First-principles data

With r2SCAN, we obtain for LiRu2Si in Fm-3m a shear modulus μ of 102 GPa and a Young's modulus of elasticity of 264 GPa.
With r²SCAN+rVV10, we obtain for the (1 1 -1) face of monoclinic Sn2Tl2S3 in No. 15 a surface energy γ of 0.4 J/m^2.
Calculations on the (01-15) face of rhombohedral Be3MgB2N2 in No. 160 with r2SCAN yield a surface energy γ of 1.8 J/m^2.
Calculations on hexagonal Bi2Tl in No. 191 with PBEsol yield a shear modulus μ of 12 GPa and a Young's modulus of elasticity of 32 GPa.
Calculations on trigonal AlFeCsH6 in No. 149 with HSE06 yield a calculated direct gap Eg^dir of 3.24 eV and a calculated energy gap including spin-orbit interaction of 2.98 eV.
Calculations on triclinic Ag2Ni3Mn3FePtAs2O24P4 in No. 1 with r²SCAN+U yield a compression modulus of 122 GPa.
With BEEF-vdW, we obtain for Zr2AlN in P63/mmc (compare: mixture) a BEEF-vdW formation energy of -1.056 eV/atom, a BEEF-vdW ensemble standard deviation of the formation energy of 0.131 eV/atom, a spread in the energy relative to the mixture of competing phases of 32 meV atom⁻¹ and an ensemble probability of stability against decomposition into its competing phases of 11 %.
Calculations on orthorhombic Co2MgO4 in No. 63 with HSE06 yield a calculated E_gap of 2.9 eV.
Calculations on hexagonal RuZrSi in No. 189 with r2SCAN yield a theoretical density of 7.69 g cm⁻³, a decomposition energy ΔEd (compound minus competing phases) of 10 meV atom⁻¹, an E_coh per atom of 6.54 eV/atom and an electronic DOS g(EF) of 0.43 per eV per atom.
Calculations on YPaO4 in I41/amd with r2SCAN yield an E_form of -4.0 eV/atom.
With HSE06, we obtain for trigonal Nb6Mg3O11 in No. 164 a calculated direct gap Eg^dir of 1.69 eV.
Calculations on the (331) surface of CoScTe in F-43m (no spin) with PBEsol (remark: may be polar) yield a surface energy γ of 1.5 J/m^2.
With PBEsol, we obtain for tetragonal Fe3Te in No. 129 a theoretical density of 7.93 g cm⁻³, a decomposition energy ΔEd (compound minus competing phases) of 111 meV atom⁻¹ and an electronic DOS g(EF) of 0.78 per eV per atom.
Calculations on trigonal BiNi2Hf2KSb2 in No. 156 with r2SCAN yield a theoretical density of 8.23 g cm⁻³, a decomposition energy ΔEd (compound minus competing phases) of 24 meV atom⁻¹ and an E_coh per atom of 4.37 eV/atom.
With r2SCAN, we obtain for Li6Os8Ir7 in P-3m1 a shear modulus μ of 97 GPa and a Young's modulus of elasticity of 252 GPa.
With r2SCAN, we obtain for the (331) surface of Gd2Ti2O7 in Fd-3m a surface energy γ of 1.2 J/m^2.